DFT results

AlCuNi [F4̄3m, #216], (110) slab, 9.9 Å film by DFT (PBE) -> computed band gap 0.00 eV
Ga₂AlLi₃S₃Se₃ [Cm, #8], (010) slab, 5.5 Å film by DFT-LDA -> computed band gap 1.49 eV